When Au on Si's site next to interstitial H in diamond cubic Si in Fd-3m (in its lowest form at each charge) is calculated with HSE06 (remark: the spin is unsure), the transition level ε(0/+) measured from the VBM is 0.24 eV, the d(E$_{T}$ − E$_{V}$)/dp, +1/0 level is 0 meV/GPa and the shift per unit pressure of the (+1/0) trap depth measured from the conduction band edge, E$_{C}$ − E$_{T}$ is -17 meV/GPa.